At the r2SCAN level, BaCdOS (space group #63) (with the lattice vectors of BaZnOS) shows a lowest optical phonon at the zone centre (negative if imaginary) of -64.81 cm⁻¹, a mean electronic relative permittivity of 5.153 and a long-wavelength refractive index (mean over directions) of 2.270.

According to PBE, wurtzite ZnS (space group P63mc) has a lowest optical phonon at the zone centre (negative if imaginary) of 67.53 cm⁻¹ and a mean electronic relative permittivity of 5.847. In the lab, ZnS (cubic, F-43m) shows an electronic permittivity of 5.13.